Simulation summary

ErClF2 [P42/mnm] by r²SCAN (remark: 4f levels left out) => calculated minimum vertical gap between the valence and conduction bands 6.63 eV
Sr<sub>2</sub>AlNbO<sub>6</sub> [Fm-3m] by r²SCAN => calculated minimum vertical gap between the valence and conduction bands 3.50 eV
Ba<sub>2</sub>HfTiO<sub>6</sub> [Fm-3m] by HSE => calculated minimum vertical gap between the valence and conduction bands 3.99 eV
CuAlI4 [I-4] by HSE => calculated minimum vertical gap between the valence and conduction bands 3.93 eV
K<sub>2</sub>ZnO<sub>2</sub> [Ibam] by HSE => calculated minimum vertical gap between the valence and conduction bands 3.81 eV
CaI<sub>2</sub> [P-3m1] by rev-vdW-DF2 => calculated minimum vertical gap between the valence and conduction bands 4.07 eV
double perovskite Sr<sub>2</sub>AlTaO<sub>6</sub> by HSE => calculated minimum vertical gap between the valence and conduction bands 5.23 eV
Pb2SeCl2 [P-3m1] by HSE => calculated minimum vertical gap between the valence and conduction bands 2.25 eV